Formula & Theory & Remark & Energy of the substitutional Br above the most stable state of Br there [eV] & Energy of the pair of substitutional Br and a vacancy on Rh sites above the most stable state of Br there [eV] \\
\hline
Br diffusion in fcc Rh (bulk) & RPBE & the same calculation in r2SCAN missed its lab check & 0.00 & 0.72 \\